We ran HSE06 on a normally bonded Si-Si pair close to the interface in SiO2-on-Si(001) model 3 (1.5 Å from interface 1 into the Si, bonds to 1 O and 3 Si) (remark: one site in one model) and found that its net magnetic moment (spin only) in charge state +2 is 0.00 μB and its minimum silicon–silicon separation across the vacancy in the +2 charge state is 3.06 Å.
We ran HSE06 on near-interfacial V_O in an amorphous HfO2/InGaZnO4 bilayer, both layers amorphous (interface 1, depth 0.7 Å into a-InGaZnO4, CN(Hf) = 1, CN(In) = 1, CN(Zn) = 1) (remark: one site in one model) and found that its net magnetic moment (spin only) in charge state +1 is 1 μB, its min. Hf-In distance across vacancy (charge state +1) is 3.44 Å and its largest atomic Hirshfeld spin population, on In, charge state +1 is 0.35 μB.
When hydrogen interstitial near the heterointerface of an amorphous HfO2 film on amorphous In3GaZn2O8 (on the a-In3GaZn2O8 side, 3.0 Å from interface 1, bonds: 1 O at charge +1, 1 Ga and 1 In at charge -1) is calculated with HSE06 (remark: one site in one model), the net magnetic moment (spin only) in charge state -1 is 0.00 μB, the shortest bond distance from the H atom, to a neighbouring Ga, charge state -1 is 1.604 Å and the Q(H) from IAO analysis, charge state -1 is -0.19 e.
We ran HSE06 on oxygen vacancy with incorporated fluorine near the interface between amorphous Al2O3 and the amorphous InGaZnO4 beneath it (in the amorphous Al2O3, 2.0 Å away from interface 2) (remark: one site in one model) and found that its net magnetic moment (spin only) in charge state +1 is 0.00 μB, its shortest bond distance from the F atom, to a neighbouring Al, charge state +1 is 1.785 Å and its Q(F) from IAO analysis, charge state +1 is -0.48 e.